Simulation summary

Formula  Space group  Case  Theory  ΔE_sub [eV]
orthorhombic HfZr2TiO8  Fmm2  Cl atom occupying an O lattice site (4-fold site), 1/16 substitution  DFT-r2SCAN  4.15